Computed values

r2SCAN meta-GGA gives ZnCo6Fe5 in Immm, no. 71 a μ0M of 2.05 T and a spin polarization at the Fermi level of 85 %. r2SCAN+rVV10 predicts that Eu2CaAsCl3 in P4/mmm, no. 123 has a μ0M of 0.81 T and a spin polarization at the Fermi level of 100 %.